{"compound": "tantalum molybdenum oxide Ta3MoO6", "space_group": "R3, no. 146", "system": "with the lattice vectors of V3MoO6", "method": "PET-OMat-S (machine-learned potential)", "lowest zone-centre optic mode frequency (negative when imaginary) [1/cm]": -82.62}
{"compound": "KNaLiAs", "space_group": "R3m", "method": "PET-OMat-S (machine-learned potential)", "lowest zone-centre optic mode frequency (negative when imaginary) [1/cm]": 81.62}
{"compound": "Ti-Ir-Ag compound Ti2IrAg", "space_group": "P4/mmm, no. 123", "method": "MACE-MPA-0 (machine-learned potential)", "lowest zone-centre optic mode frequency (negative when imaginary) [1/cm]": -72.21}
{"compound": "Mn2B2Si", "space_group": "Cmmm, no. 65", "system": "biaxial ε∥ = -0.8%, (001) plane", "method": "GGA-PBEsol", "lowest zone-centre optic mode frequency (negative when imaginary) [1/cm]": 188.1}
{"compound": "nickel platinum arsenide NiPtAs2", "space_group": "P-3m1, no. 164", "method": "GGA-PBEsol", "lowest zone-centre optic mode frequency (negative when imaginary) [1/cm]": 66.97}
{"compound": "ScInZr2O4", "space_group": "Cmmm", "method": "MACE-MPA-0 (machine-learned potential)", "lowest zone-centre optic mode frequency (negative when imaginary) [1/cm]": -88.95}
{"compound": "Zr-Ga compound ZrGa2", "space_group": "P6/mmm, no. 191", "method": "HSE", "lowest zone-centre optic mode frequency (negative when imaginary) [1/cm]": 13.12}
{"compound": "beta-NaS", "system": "biaxial ε∥ = +1%, (0001) plane", "method": "GGA-PBEsol", "lowest zone-centre optic mode frequency (negative when imaginary) [1/cm]": 66.22, "Tr(κL)/3 at 300 K [W m⁻¹ K⁻¹]": 1.433, "lattice thermal conductivity κ⊥ (normal to c) at 300 K [W m⁻¹ K⁻¹]": 1.659, "phonon thermal conductivity along the c-axis at 300 K [W m⁻¹ K⁻¹]": 0.982, "isotopically pure lattice thermal conductivity κ_pure at 300 K, averaged over x, y and z [W m⁻¹ K⁻¹]": 1.435}